Calculated properties

The band of the O-H stretch of weakly hydrogen-bonded OH bonded to Mg and Si (one mode per cell) at the reacting site after the step Mg-O-H* + Hf(NMe2)4 → Mg-O-Hf(NMe2)3* + HNMe2 (earlier: MgCp2 binds at O-H and loses Cp as CpH, then H2O replaces the grafted group's Cp with OH, releasing CpH) on hydroxylated α-cristobalite SiO₂(101) (single silanols, 4.9 OH/nm²) (1.6 nm² surface cell) was studied in rev-vdW-DF2 (remark: the product may have lower forms), where its mean length of the bonds involved in the stretch equals 0.985 Å.
Within DFT-PBEsol, the band of the antisymmetric C-H stretch of CH3 bonded to N (the lower in wavenumber of 2 such; 2 modes per cell) at the reacting site after the step Si-H* + Mo(NtBu)2(NMe2)2 → Si-Mo(NtBu)2(NMe2)* + HNMe2 on H-terminated Si(100)-(2×1) (one H per dimer atom) (1.2 nm² surface cell) (remark: the product may have lower forms) is found to have a mean length of the bonds involved in the stretch of 1.109 Å.